Task: estimate the PBEsol ΔSCF on HSE06 geometries result for a Ga atom (bonded to 6 O at 1.83 to 2.13 Å; 0.7 Å into the β-Ga2O3 from the interface) in a stack of a-SiO2/β-Ga2O3(010) (remark: atoms' shifts narrowly missed their lab check; one small model of the interface).
Answer: ΔBE of Ga 2p (reference: mean line inside β-Ga2O3) -0.60 eV, initial-state part of the Ga 2p shift (relative to the mean line inside the β-Ga2O3) -0.94 eV and final-state (screening) part of the Ga 2p shift (relative to the mean line inside the β-Ga2O3) 0.34 eV

Q: What does HSE06 ΔSCF give for a Ga atom (bonded to 1 O at 1.90 Å and 3 N at 1.92 to 1.95 Å; 0.9 Å into the GaN from the interface at the Ga face (0001) of GaN) in a stack of Al2SiO5-covered GaN(0001) (remark: atoms' shifts narrowly missed their lab check; one small model of the interface)?
A: The Ga 2p core-level shift with respect to the mean binding energy in the GaN interior is 0.24 eV.

Task: estimate the LAK ΔSCF on r2SCAN geometries result for a Ga atom (with a share of the trapped electrons; neighbours O at 1.92, 1.92 and 1.96 Å; nearest metal Zn at 2.51 Å; 1.74 Å from the defect) at an O vacancy (charge 0; the missing O was bonded to 1 In, 2 Ga and 1 Zn; nearest metals Zn at 1.5 Å, Ga at 1.7 Å, Ga at 2.3 Å, In at 2.4 Å and Ga at 3.7 Å) in amorphous InGaZnO4 with a low mass density of 5.53 g cm⁻³ (remark: not checked against measurements; a learned potential made the glass).
Answer: Ga 2p binding energy relative to the average for gallium in the defect-free film -0.24 eV

Q: What does PBEsol ΔSCF on r2SCAN geometries give for a Ga self-interstitial in zinc-blende gallium(III) phosphide in F-43m, No. 216 (charge +1, atom: Ga with 4 P at 2.30 to 2.46 Å and 1 Ga at 2.57 Å, bonded to the defect's own Ga) (remark: such values missed their lab check, which had only other elements)?
A: The Ga 2p core-level binding energy shift from the defect-free crystal is 0.43 eV.

Q: What does HSE06 ΔSCF on r2SCAN geometries give for a Ga atom (neighbours O at 1.82, 1.90, 1.99, 2.00 and 2.01 Å; nearest metal Ga at 2.89 Å; 2.43 Å from the defect) at interstitial H (charge +1; as a hydroxyl; nearest metals Ga at 2.4 Å, Ga at 2.5 Å, Ga at 2.6 Å, Ga at 2.6 Å and Ga at 2.7 Å) in amorphous-phase Ga2O3 (remark: not checked against measurements; a learned potential made the glass; without the cell's charged background, about 0.2 eV higher per unit of positive charge)?
A: The Ga 2p binding energy relative to the average for gallium in the defect-free film is 0.42 eV.

Q: What does LAK ΔSCF on r2SCAN geometries give for a Ga atom (neighbours O at 1.82, 1.90, 1.97 and 1.98 Å; H at 1.74 Å; nearest metal Ga at 2.79 Å; 1.74 Å from the defect) at interstitial H (charge -1; as H on metal; nearest metals Ga at 1.7 Å, In at 2.0 Å, Ga at 3.1 Å, Ga at 3.2 Å and Ga at 3.2 Å) in amorphous In-Ga-O with In:Ga = 1:5 (remark: not checked against measurements; a learned potential made the glass; usually not the lowest form at this charge; includes a lasting rearrangement of the glass; without the cell's charged background, about 0.2 eV higher per unit of positive charge)?
A: The Ga 2p binding energy relative to the average for gallium in the defect-free film is -0.54 eV.

Q: What does LAK ΔSCF on r2SCAN geometries give for a Ga atom (with a share of the trapped electrons; neighbours O at 1.86, 1.87 and 1.90 Å; nearest metal In at 2.66 Å; 3.66 Å from the defect) at an O vacancy holding one H (charge -1; as H on metal; the missing O was bonded to 2 In and 1 Ga; nearest metals Ga at 1.7 Å, In at 2.1 Å, Zn at 2.7 Å, In at 3.4 Å and Zn at 3.5 Å) in In-Ga-Zn oxide (amorphous, 4:2:3 metal atomic ratio) (remark: not checked against measurements; a learned potential made the glass; it may ionize in a larger cell; metals trap two of the electrons, and in HSE06 such forms are almost never as stable as charge +1; includes a lasting rearrangement of the glass; without the cell's charged background, about 0.2 eV higher per unit of positive charge)?
A: The Ga 2p binding energy relative to the average for gallium in the defect-free film is -0.68 eV.

Task: estimate the LAK ΔSCF on r2SCAN geometries result for a Ga atom (neighbours O at 1.87, 1.89, 1.91, 1.97 and 2.07 Å; nearest metal Ga at 2.95 Å) in In-Ga-Zn oxide (amorphous, 3:1:2 metal atomic ratio) (quenched, defect-free, sample ID 4) (remark: not checked against measurements; a learned potential made the glass).
Answer: Ga 2p binding energy relative to the average for gallium in the defect-free film -0.30 eV

Q: What does LAK ΔSCF on r2SCAN geometries give for a Ga atom (neighbours O at 1.91, 1.94, 1.99, 2.00, 2.01 and 2.33 Å; nearest metal Ga at 2.82 Å) in amorphous In-Ga-Zn oxide (In:Ga:Zn = 1:4:1) (defect-free, quenched sample 1) (remark: not checked against measurements; a learned potential made the glass)?
A: The Ga 2p binding energy relative to the average for gallium in the defect-free film is -0.23 eV.

Task: estimate the LAK ΔSCF on r2SCAN geometries result for a Ga atom (with a share of the trapped electrons; neighbours O at 1.85, 1.89 and 1.99 Å; nearest metal Ga at 2.53 Å; 1.61 Å from the defect) at an O vacancy (charge 0; the missing O was bonded to 3 Ga; nearest metals Ga at 1.4 Å, Ga at 1.6 Å, Ga at 3.3 Å, Zn at 3.3 Å and Zn at 3.3 Å) in In-Ga-Zn oxide (amorphous, 1:3:2 metal atomic ratio) (remark: not checked against measurements; a learned potential made the glass).
Answer: Ga 2p binding energy relative to the average for gallium in the defect-free film -0.40 eV

Q: What does LAK ΔSCF on r2SCAN geometries give for a Ga atom (neighbours O at 1.82, 1.83, 1.89 and 1.89 Å; nearest metal Zn at 2.89 Å) in In-Ga-Zn oxide (amorphous, 1:3:6 metal atomic ratio) (quenched, defect-free, sample ID 1) (remark: not checked against measurements; a learned potential made the glass)?
A: The Ga 2p binding energy relative to the average for gallium in the defect-free film is -0.01 eV.

Q: What does r2SCAN ΔSCF give for a Sn–Ga defect pair (Sn_Zn–Ga_Zn) in wurtzite zinc(II) oxide (charge +1, atom: Ga with 4 O at 1.84 to 1.87 Å, part of the defect) (remark: such values missed their lab check, which had only other elements)?
A: The Ga 2p XPS chemical shift vs. Ga on the Zn site (q = +1) is -0.16 eV, the Ga 2p initial-state CLS vs. Ga_Zn (q = +1) is -0.07 eV and the final-state contribution to the Ga 2p core-level shift relative to Ga on the Zn site in charge state +1 is -0.09 eV.

Q: What does HSE06 ΔSCF on r2SCAN geometries give for a Ga atom (neighbours O at 1.89, 1.90, 1.93 and 1.96 Å; H at 1.74 Å; nearest metal Zn at 2.78 Å; 1.74 Å from the defect) at interstitial H (charge -1; as H on metal; nearest metals Ga at 1.7 Å, Ga at 1.8 Å, In at 2.7 Å, Zn at 3.0 Å and Ga at 3.3 Å) in In-Ga-Zn oxide (amorphous, 2:1:2 metal atomic ratio) (remark: not checked against measurements; a learned potential made the glass; usually not the lowest form at this charge; without the cell's charged background, about 0.2 eV higher per unit of positive charge)?
A: The Ga 2p binding energy relative to the average for gallium in the defect-free film is -0.08 eV.

Q: What does HSE06 ΔSCF on r2SCAN geometries give for a Ga atom (with a share of the trapped electrons; neighbours O at 1.88, 1.94, 1.95 and 2.14 Å; nearest metal In at 2.80 Å; 1.66 Å from the defect) at an O vacancy (charge 0; the missing O was bonded to 1 In, 1 Ga and 2 Zn; nearest metals Ga at 1.7 Å, In at 1.9 Å, Zn at 2.0 Å, Zn at 2.6 Å and Ga at 2.8 Å) in In-Ga-Zn oxide (amorphous, 2:1:3 metal atomic ratio) (remark: not checked against measurements; a learned potential made the glass; it may ionize in a larger cell)?
A: The Ga 2p binding energy relative to the average for gallium in the defect-free film is -0.63 eV.

Task: estimate the r2SCAN ΔSCF result for a Ga atom (with a share of the trapped electrons; neighbours O at 1.86, 1.89 and 1.90 Å; nearest metal In at 2.59 Å; 2.46 Å from the defect) at interstitial H (charge -1; as a hydroxyl; nearest metals Ga at 2.5 Å, In at 2.6 Å, In at 2.9 Å, Ga at 3.0 Å and In at 3.1 Å) in amorphous In-Ga-O with In:Ga = 3:1 (remark: not checked against measurements; a learned potential made the glass; metals trap two of the electrons, and in HSE06 such forms are almost never as stable as charge +1; without the cell's charged background, about 0.2 eV higher per unit of positive charge).
Answer: Ga 2p binding energy relative to the average for gallium in the defect-free film -0.16 eV

Task: estimate the r2SCAN ΔSCF result for a Ga atom (neighbours O at 1.84, 1.85 and 1.91 Å; H at 1.62 Å; nearest metal Zn at 2.69 Å; 1.62 Å from the defect) at an O vacancy holding one H (charge +1; as H on metal; the missing O was bonded to 2 Ga and 1 Zn; nearest metals Ga at 1.8 Å, Zn at 1.9 Å, Ga at 2.6 Å, Ga at 2.7 Å and Ga at 3.7 Å) in In-Ga-Zn oxide (amorphous, 2:1:1 metal atomic ratio) (remark: not checked against measurements; a learned potential made the glass; without the cell's charged background, about 0.2 eV higher per unit of positive charge).
Answer: Ga 2p binding energy relative to the average for gallium in the defect-free film 0.20 eV

Q: What does LAK ΔSCF on r2SCAN geometries give for a Ga atom (neighbours O at 1.87, 1.95, 1.95 and 1.98 Å; H at 1.72 Å; nearest metal Zn at 2.90 Å; 1.72 Å from the defect) at interstitial H (charge -1; as H on metal; nearest metals Ga at 1.7 Å, In at 1.9 Å, Zn at 2.7 Å, In at 3.1 Å and Zn at 3.2 Å) in In-Ga-Zn oxide (amorphous, 1:1:2 metal atomic ratio) (remark: not checked against measurements; a learned potential made the glass; usually not the lowest form at this charge; without the cell's charged background, about 0.2 eV higher per unit of positive charge)?
A: The Ga 2p binding energy relative to the average for gallium in the defect-free film is 0.03 eV.

Task: estimate the r2SCAN ΔSCF result for a Ga atom (neighbours O at 1.89, 1.90, 1.92 and 2.05 Å; H at 1.71 Å; nearest metal Ga at 3.09 Å; 1.71 Å from the defect) at interstitial H (charge -1; as H on metal; nearest metals Ga at 1.7 Å, In at 2.0 Å, Ga at 3.3 Å, In at 3.3 Å and In at 3.4 Å) in amorphous In-Ga oxide (In:Ga = 1:1) (remark: not checked against measurements; a learned potential made the glass; usually not the lowest form at this charge; without the cell's charged background, about 0.2 eV higher per unit of positive charge).
Answer: Ga 2p binding energy relative to the average for gallium in the defect-free film -0.08 eV

Task: estimate the r2SCAN ΔSCF result for F on N's site next to P on N's site in wurtzite GaN in P63mc (charge 0, atom: Ga with 2 N at 1.98 to 1.99 Å, 1 P at 2.28 Å, 1 Ga at 2.51 Å and 1 F at 2.56 Å, 2.3 Å from the defect) (remark: such values missed their lab check, which had only other elements).
Answer: Ga 2p core-level binding energy shift from the defect-free crystal -0.65 eV, initial-state Ga 2p binding-energy shift with respect to the pristine crystal -0.15 eV and final-state contribution to the Ga 2p core-level shift relative to the perfect crystal -0.50 eV

Task: estimate the r2SCAN ΔSCF result for a Ga atom (with a share of the trapped electrons; neighbours O at 1.87, 1.87 and 1.91 Å; nearest metal In at 2.67 Å; 1.76 Å from the defect) at an O vacancy (charge 0; the missing O was bonded to 1 In, 2 Ga and 1 Zn; nearest metals In at 1.4 Å, Ga at 1.8 Å, Zn at 2.5 Å, Ga at 2.5 Å and Ga at 3.5 Å) in In-Ga-Zn oxide (amorphous, 1:2:1 metal atomic ratio) (remark: not checked against measurements; a learned potential made the glass).
Answer: Ga 2p binding energy relative to the average for gallium in the defect-free film -0.41 eV

Task: estimate the HSE06 ΔSCF result for a Ga atom (bonded to 6 O at 1.95 to 2.05 Å; 4.0 Å into the amorphous In3GaZn2O8 from the interface) in a stack of a-HfO2/a-In3GaZn2O8 stack (remark: atoms' shifts narrowly missed their lab check; one small model of the interface).
Answer: Ga 2p core-electron binding energy shift (ΔCEBE), with the a-In3GaZn2O8 interior average set to zero 0.07 eV

Task: estimate the HSE06 ΔSCF on r2SCAN geometries result for As-site F in ZB gallium(III) arsenide (charge 0, atom: Ga with 4 As at 2.43 to 2.47 Å, 4.8 Å from the defect) (remark: such values missed their lab check, which had only other elements; one k-point can split like atoms by about 0.3 eV).
Answer: Ga 2p core-level binding energy shift from the defect-free crystal -0.15 eV

Q: What does HSE06 ΔSCF on r2SCAN geometries give for a Ga–F defect pair (Ga_Al–F_O) in alpha-aluminum oxide in R-3c, No. 167 (charge -1, atom: Ga with 5 O at 2.02 to 2.49 Å and 1 F at 2.31 Å, part of the defect) (remark: such values missed their lab check, which had only other elements)?
A: The Ga 2p XPS chemical shift vs. Ga on the Al site (q = 0) is -2.52 eV.

Q: What does r2SCAN ΔSCF give for a Ga atom (with a share of the trapped electrons; neighbours O at 1.85, 1.89 and 1.92 Å; nearest metal In at 2.69 Å; 1.4 Å from the defect) at an O vacancy (charge 0; the missing O was bonded to 3 In and 1 Ga; nearest metals Ga at 1.4 Å, In at 1.8 Å, In at 2.3 Å, In at 2.9 Å and Ga at 3.7 Å) in In-Ga-Zn oxide (amorphous, 3:2:1 metal atomic ratio) (remark: not checked against measurements; a learned potential made the glass; the structure isn't a minimum in HSE06)?
A: The Ga 2p binding energy relative to the average for gallium in the defect-free film is -0.52 eV.